DFT results

| Compound | Symmetry | System | Method | Remark | Result | lab value |
|---|---|---|---|---|---|---|
| Cu1 Hf3 Rh2 | No. 123 | - | r²SCAN+rVV10 | - | electronic density of states near the Fermi level (within about 0.4 eV) 0.707 states/eV per atom | - |
| L12 PtNi3 | No. 221 | - | PBEsol | - | electronic density of states near the Fermi level (within about 0.4 eV) 1.505 states/eV per atom; spin polarization ratio near the Fermi energy -50.60 %; maximum local spin moment 0.704 μB | - |
| Pt1 Te5 | No. 10 | - | LDA | - | electronic density of states near the Fermi level (within about 0.4 eV) 0.378 states/eV per atom | - |
| ordered CdS0.5Se0.5 | No. 141 | - | optB88-vdW | - | electronic density of states near the Fermi level (within about 0.4 eV) 0.329 states/eV per atom | - |
| Cu6 In1 Rh3 Sn2 | No. 12 | - | optB88-vdW | - | electronic density of states near the Fermi level (within about 0.4 eV) 0.375 states/eV per atom | - |
| Fe2As (diiron arsenide) | No. 129 | - | N12 | doubtful: it relaxed to a cell whose proportions differ from the given one's by over 8% | electronic density of states near the Fermi level (within about 0.4 eV) 1.057 states/eV per atom; spin polarization ratio near the Fermi energy -56.14 %; maximum local spin moment 1.503 μB | ordered moment = 1.28 μB (Cu2Sb type, for Fe, M(I) site) |
| Al4 C2 Fe3 Mn1 Y2 | No. 69 | - | PBEsol | - | electronic density of states near the Fermi level (within about 0.4 eV) 0.630 states/eV per atom; Voigt–Reuss–Hill shear modulus 115.7 GPa; aggregate Young's modulus Y (VRH) 280.1 GPa; highest Γ-point phonon frequency of the simulation cell 728.2 cm⁻¹; ΔE_mix vs. P4/mmm YMn2Al2C and P4/mmm YFe2Al2C 2.829 meV per atom; polycrystalline Poisson's ratio ν (Hill average) 0.210 | - |
| PdPtIn2 | Immm | - | PBEsol | - | electronic density of states near the Fermi level (within about 0.4 eV) 0.351 states/eV per atom | - |
| Al2 In1 Pt9 | No. 164 | - | SCAN+rVV10 | - | electronic density of states near the Fermi level (within about 0.4 eV) 0.507 states/eV per atom | - |
| BaGeP2Se8 | C2/m | - | TM | - | electronic density of states near the Fermi level (within about 0.4 eV) 0.268 states/eV per atom | - |
| Ni2 Sc1 Zn1 | No. 71 | - | r²SCAN | doubtful: the average over energy may be far from the value at the Fermi level itself, and can even change the other way | electronic density of states near the Fermi level (within about 0.4 eV) 0.644 states/eV per atom | - |
| C1 Cd2 | No. 225 | - | HSE06 | - | electronic density of states near the Fermi level (within about 0.4 eV) 0.065 states/eV per atom; highest Γ-point phonon frequency of the simulation cell 397.5 cm⁻¹ | - |
| Sn3GeC2Pb2 | R3m | - | SCAN+rVV10 | - | electronic density of states near the Fermi level (within about 0.4 eV) 0.346 states/eV per atom | - |
| ordered In2Al0.5Ga0.5N2Sb | No. 1 | - | r²SCAN+SOC | - | electronic density of states near the Fermi level (within about 0.4 eV) 0.201 states/eV per atom | - |
| AlB2-type manganese diboride | - | - | HISS | - | electronic density of states near the Fermi level (within about 0.4 eV) 0.085 states/eV per atom; maximum local spin moment 3.879 μB | ordered moment = 2.6 μB (for Mn, 77 K) |
| Ag2 La1 Y3 | No. 123 | - | TM | - | electronic density of states near the Fermi level (within about 0.4 eV) 1.116 states/eV per atom | - |
| Ba1 Pt1 Si1 Sn2 | No. 107 | - | PBEsol | - | electronic density of states near the Fermi level (within about 0.4 eV) 0.315 states/eV per atom; Voigt–Reuss–Hill shear modulus 41.24 GPa; aggregate Young's modulus Y (VRH) 105.1 GPa; C11 129.7 GPa; C12 42.55 GPa; C13 57.31 GPa | - |
| Cu4 Nb1 Ti1 | No. 71 | - | GAM | - | electronic density of states near the Fermi level (within about 0.4 eV) 0.543 states/eV per atom | - |
| SnPb5C2 | I-4 | - | r²SCAN+SOC | - | electronic density of states near the Fermi level (within about 0.4 eV) 0.214 states/eV per atom | - |
| O1 Ti4 | No. 221 | - | HSE06 | - | electronic density of states near the Fermi level (within about 0.4 eV) 0.480 states/eV per atom | - |
| Cd2 Ni2 Pd1 Zn1 | No. 107 | - | PBEsol | - | electronic density of states near the Fermi level (within about 0.4 eV) 0.403 states/eV per atom; Voigt–Reuss–Hill shear modulus 42.43 GPa; aggregate Young's modulus Y (VRH) 116.0 GPa; highest Γ-point phonon frequency of the simulation cell 227.9 cm⁻¹; ΔE_mix vs. P4/mmm PdNi2Zn3 and P4/mmm PdNi2Cd3 29.34 meV per atom; polycrystalline Poisson's ratio ν (Hill average) 0.367 | - |
| Cd1 Ga2 Hf1 | No. 12 | - | WC | - | electronic density of states near the Fermi level (within about 0.4 eV) 0.328 states/eV per atom | - |
| hexagonal ZrO | P-62m | - | rSCAN | - | electronic density of states near the Fermi level (within about 0.4 eV) 0.055 states/eV per atom | - |
| Se5 Te1 Ti3 | No. 157 | - | rVV10 | - | electronic density of states near the Fermi level (within about 0.4 eV) 0.438 states/eV per atom; Voigt–Reuss–Hill shear modulus 22.03 GPa; aggregate Young's modulus Y (VRH) 54.91 GPa; highest Γ-point phonon frequency of the simulation cell 276.5 cm⁻¹; ΔE_mix vs. P-3m1 TiTe2 and P-3m1 TiSe2 3.583 meV per atom; polycrystalline Poisson's ratio ν (Hill average) 0.246 | - |
| C2 N1 O3 Y6 | No. 12 | under 6 GPa pressure | LDA | - | electronic density of states near the Fermi level (within about 0.4 eV) 0.134 states/eV per atom | - |
| Pt6 Si4 Zr1 | No. 187 | at the lattice parameters of ZrNi6Si4 | HSE06 | doubtful: the average over energy may be far from the value at the Fermi level itself, and can even change the other way | electronic density of states near the Fermi level (within about 0.4 eV) 0.239 states/eV per atom | - |
| Pt1 Ta1 | No. 51 | - | PBEsol | - | electronic density of states near the Fermi level (within about 0.4 eV) 0.744 states/eV per atom; highest Γ-point phonon frequency of the simulation cell 199.1 cm⁻¹ | - |
| BaCuGe3 | Fmm2 | - | LDA | - | electronic density of states near the Fermi level (within about 0.4 eV) 0.239 states/eV per atom | - |
| ordered Sr0.5Ca0.5YAu2Zn2 | No. 12 | biaxial ε∥ = +2.4%, (001) plane | vdW-DF-cx | doubtful: the average over energy may be far from the value at the Fermi level itself, and can even change the other way | electronic density of states near the Fermi level (within about 0.4 eV) 0.613 states/eV per atom | - |
| delta-yttrium(II) hydride | No. 225 | - | WC | - | electronic density of states near the Fermi level (within about 0.4 eV) 0.227 states/eV per atom | - |
| ordered Sr2.5Ca0.5Ag2Li | No. 12 | - | LDA | - | electronic density of states near the Fermi level (within about 0.4 eV) 0.745 states/eV per atom | - |
| Mn1 V4 W1 | No. 119 | - | WC | - | electronic density of states near the Fermi level (within about 0.4 eV) 0.921 states/eV per atom; spin polarization ratio near the Fermi energy 37.43 %; maximum local spin moment 2.729 μB | - |